{"compound": "TiMoSeTe3", "space_group": "P-1", "method": "r²SCAN", "DOS within ~0.4 eV of EF [states/eV per atom]": 0.584}
{"compound": "MgMoSe4", "space_group": "P2/c", "method": "HSE", "DOS within ~0.4 eV of EF [states/eV per atom]": 0.202}
{"compound": "HgPbSn4TeSSe4", "space_group": "Cmmm, No. 65", "method": "r2SCAN-L", "DOS within ~0.4 eV of EF [states/eV per atom]": 0.251}
{"compound": "LaNiAuSn2", "space_group": "Cmme", "system": "Bi substituting for Sn (5-fold site), 1 in 12", "method": "SG4", "DOS within ~0.4 eV of EF [states/eV per atom]": 0.424}
{"compound": "niobium hemicarbide (Nb2C)", "space_group": "P-3m1, No. 164", "method": "r²SCAN", "DOS within ~0.4 eV of EF [states/eV per atom]": 0.407}
{"compound": "HfTiO", "space_group": "P2/m, No. 10", "method": "r²SCAN", "DOS within ~0.4 eV of EF [states/eV per atom]": 0.320}
{"compound": "Sc8SnSb5", "space_group": "I-4, No. 82", "method": "HSE", "DOS within ~0.4 eV of EF [states/eV per atom]": 0.812}
{"compound": "CaMgTl2Al", "space_group": "F222", "method": "r²SCAN", "DOS within ~0.4 eV of EF [states/eV per atom]": 0.267}
{"compound": "Hf2Ti2N", "space_group": "Cmmm, No. 65", "method": "LDA (VWN)", "DOS within ~0.4 eV of EF [states/eV per atom]": 0.938}
{"compound": "Sc2AsO", "space_group": "R-3m", "method": "r2SCAN-L", "DOS within ~0.4 eV of EF [states/eV per atom]": 0.391}
{"compound": "NbWAl10", "space_group": "P312", "system": "Si substituting for Al (site 2 of 5), 1 in 40", "method": "GGA-PBEsol", "DOS within ~0.4 eV of EF [states/eV per atom]": 0.314}
{"compound": "Sc4Ge2Sb", "space_group": "I-42d, No. 122", "system": "arsenic-for-antimony substitution, 1 in 4", "method": "r2SCAN+SOC", "DOS within ~0.4 eV of EF [states/eV per atom]": 0.731}
{"compound": "Sr3Al11", "space_group": "Immm, No. 71", "system": "neutral missing aluminum atom (6-fold site), 42-atom cell", "method": "GGA-PBEsol", "DOS within ~0.4 eV of EF [states/eV per atom]": 0.397}
{"compound": "Zr2PtSi2", "space_group": "C2/m, No. 12", "system": "hafnium-for-zirconium substitution, 1 in 14", "method": "HISS", "DOS within ~0.4 eV of EF [states/eV per atom]": 0.391}
{"compound": "MnO2", "space_group": "Pnnm", "system": "neutral F interstitial, 24-atom cell", "method": "r²SCAN", "DOS within ~0.4 eV of EF [states/eV per atom]": 0.070, "spin polarization near the Fermi level [%]": 26.82, "net spin magnetisation per cell [μ_B]": 1.001, "largest on-site spin moment [μ_B]": 2.724}
{"compound": "fluorite-type AuIn2", "system": "gadolinium-for-indium substitution, 1 in 16", "method": "GGA-PBEsol", "remark": "doubtful", "DOS within ~0.4 eV of EF [states/eV per atom]": 0.497}